With r2SCAN, we obtain for La2Rh4Sn3Ge [P-4m2] a volume of 21.1 Å³ per atom.

With r2SCAN, we obtain for Ir3Ga4 [R-3m] a volume of 15.1 Å³ per atom.

With r²SCAN+rVV10, we obtain for CuUCl6 [C2/m, monoclinic] a volume of 24.9 Å³ per atom.

Calculations on Na2PdH6 [Fm-3m, cubic] with r2SCAN yield a volume of 10.7 Å³ per atom.

Calculations on Na4HfTe4 [I-42m, tetragonal] with r²SCAN+rVV10 yield a volume of 37.7 Å³ per atom.

With r²SCAN+rVV10, we obtain for C15H20N2O3 [Cc] a volume of 8.5 Å³ per atom.

Calculations on Ba2In2Bi5 [P4/mmm, tetragonal] with r²SCAN+rVV10 yield a volume of 33.6 Å³ per atom.

With r²SCAN+U, we obtain for Li2CoP2O7 [C2/c, monoclinic] a volume of 12.5 Å³ per atom.